DFT results

When unstrained Mg (hcp, P63/mmc) is measured, the highest zone-centre phonon is 7.23 THz (290 K, Γ3+ mode, from force-constant fit to measured phonon data). At the r2SCAN meta-GGA level, hcp Mg (biaxial ε_∥ = -1.5%, (10-10) plane) (remark: without LO-TO splitting) shows a highest Γ-point phonon frequency of 286 1/cm.

At the DFT-LDA level, a 2D sheet of ordered In₀.₅Ga₀.₅Se (remark: without LO-TO splitting) shows a highest Γ-point phonon frequency of 274 1/cm.

At the TPSS level, RuAl₂ (space group #139) (remark: without LO-TO splitting) shows a highest Γ-point phonon frequency of 445 1/cm.

At the DFT (PBE) level, Pd8PI (space group P-4) (remark: without LO-TO splitting) shows a highest Γ-point phonon frequency of 313 1/cm.